DFT results

crystal	theory	remark	energy per atom referenced to the Pm$\bar{3}$m structure [meV atom⁻¹]
gray antimony (Sb)	PBE	doubtful: it includes the strain energy of another functional's geometry	-67.57